When CaCu5-type LaCu5 is calculated with PBEsol, the density is 8.380 g/cm³, the mean distance to the nearest neighbour is 2.571 Å, the lattice constant a is 5.083 Å, the lattice constant c is 4.043 Å and the mean distance from the Cu site to its first shell of neighbours is 2.513 Å. As measured, it has a = 5.186, c = 4.11 Å (D2d). We ran LDA on Si (Ia-3) and found that its bulk modulus is 92 GPa. In the lab, it shows a bulk modulus of 117 GPa (Si-III (bc8), pressure derivative fixed at 5, compression). When TaNb3AsP3 (Pmm2) ([100] axis strained by +1.5%, remaining dimensions unchanged) is calculated with MACE-MPA-0 (machine-learned potential), the energy relative to the unstrained cell is 3.858 meV/atom and the uniaxial stress, positive in tension is 5.018 GPa. When Mn2NiZn (P4/mmm) (uniaxially strained by -1% along [100]) is calculated with PBEsol, the magnetic moment is 1.89 μB/atom. When Pb2ZrSnO6 (P4mm) is calculated with PBE, the lowest optical phonon at the zone centre (negative if imaginary) is -63.27 cm⁻¹, the mean electronic relative permittivity is 6.000, the long-wavelength refractive index (mean over directions) is 2.450 and the birefringence (extraordinary less ordinary index) is -0.064. We ran PBE on 2H delafossite CuGaO2 ((0001)-plane biaxial strain: +3%, cell clamped out of plane) (remark: doubtful) and found that its hole mass (harmonic mean over directions) is 3.422 m_e. We ran HSE06@PBE on Na2SnSe3 (P-1) and found that its computed smallest direct gap is 1.971 eV. When In5GaN6 (Pmm2) is calculated with MACE-MPA-0 (machine-learned potential) (remark: without LO-TO splitting), the highest zone-center phonon is 600 cm-1. We ran WC on HfZr2TiO8 (Cmm2) (+2.4% biaxial strain in the (001) plane) and found that its computed smallest direct gap is 2.576 eV. When ZrMoN2 (R-3m) is calculated with MACE-MPA-0 (machine-learned potential), the lowest optical phonon at the zone centre (negative if imaginary) is -128.4 cm⁻¹. When Ge2InSbS5 (R3m) is calculated with revTPSS, the computed band gap is 0.00 eV. When TaW2MoS8 (Pmm2) (lattice parameters set to TaW2MoSe8 values) is calculated with optB88-vdW, the density of states within about 0.4 eV of the Fermi level is 0.274 states/eV per atom. When CaMgCuO3 (Imm2) (at 4 GPa) is calculated with MACE-MPA-0 (machine-learned potential), the volume is 11.3 Å³/atom. We ran vdW-DF on Hf3TiN4 (Pmm2) (remark: doubtful) and found that its density of states within about 0.2 eV of the Fermi level is 0.287 states/eV per atom. We ran rev-vdW-DF2 on AlB2P3 (Cmcm) and found that its formation energy is 0.09 eV/atom. We ran vdW-DF-C09 on ordered TaAs0.5P0.5 (Imm2) ((001) plane strained biaxially by -2%) and found that its density of states within about 0.2 eV of the Fermi level is 0.133 states/eV per atom, its energy relative to the unstrained cell is 15.39 meV/atom and its mean in-plane stress, positive in tension is -7.543 GPa. We ran PBEsol on WSnS2Te2 (Imm2) and found that its density of states within about 0.4 eV of the Fermi level is 0.452 states/eV per atom. When ordered Hf0.5Zr0.5Se2 (C2/m) (shear strain of +2.25% between the [010] and [001] directions) is calculated with PBE0@PBE (remark: doubtful: the step to a band edge, which was taken from another method's bands, may not hold here), the computed band gap is 1.43 eV. We ran PBEsol on ordered Pd2Ge0.5Si0.5 (Pmn21) (lattice parameters set to Ni4GeSi values) and found that its density of states within about 0.4 eV of the Fermi level is 0.248 states/eV per atom. When Hf4CN3 (C2/m) ((001) plane strained biaxially by -1.5%) is calculated with CHGNet 0.3.0 (machine-learned potential), the energy relative to the unstrained cell is 5.448 meV/atom and the mean in-plane stress, positive in tension is -4.807 GPa. We ran PBEsol on SrPbTi2O6 (P4/mmm) ((001) plane strained biaxially by -1%) and found that its energy relative to the unstrained cell is 3.106 meV/atom and its mean in-plane stress, positive in tension is -3.910 GPa. We ran PBEsol on CdZnSSe (Pmm2) (+2.25% biaxial strain in the (100) plane) and found that its energy relative to the unstrained cell is 7.648 meV/atom and its mean in-plane stress, positive in tension is 2.422 GPa. We ran PET-OMAD-S (machine-learned potential) on Hg3SeTe2 (P3m1) (uniaxially strained by -2.4% along [0001]) and found that its volume is 32.4 Å³/atom. When FeAsS (P21/c) (shear strain of +2.25% between the [100] and [010] directions) is calculated with WC, the computed band gap is 0.77 eV. Experiment gives unstrained FeAsS (P21/c) a band gap of 0.78 eV. When Pb2SnHf3O9 (P-3m1) is calculated with SevenNet-0 (machine-learned potential), the formation energy is -2.54 eV/atom. We ran MACE-MPA-0 (machine-learned potential) on ScBa2NbO6 (P4/mmm) and found that its volume is 14.6 Å³/atom. When GeWO5 (I4mm) (at 8 GPa) is calculated with PBE, the lattice constant a is 5.064 Å, the lattice constant c is 8.521 Å, the density is 5.114 g/cm³, the mean distance to the nearest neighbour is 1.789 Å, the shortest distance from O to its first shell of neighbours is 1.776 Å and the longest distance from O to its first shell of neighbours is 1.852 Å. We ran CHGNet 0.3.0 (machine-learned potential) on Ti (R-3m) and found that its energy relative to the P6/mmm structure is -31.81 meV/atom. We ran PET-OMat-S (machine-learned potential) on ordered Ta0.5Nb0.5Si (Immm) (remark: without LO-TO splitting) and found that its highest zone-center phonon is 378 cm-1. We ran rVV10 on Pb2Sb2O5 (P-3m1) and found that its volume is 17.1 Å³/atom. When Al3Ga3N4As2 (Amm2) (at 5 GPa) is calculated with PBE, the volume is 14.6 Å³/atom. We ran PBE+D3(BJ) on Zn2Cd3Sn3O8 (P4mm) (at 1 GPa) and found that its volume is 15.4 Å³/atom.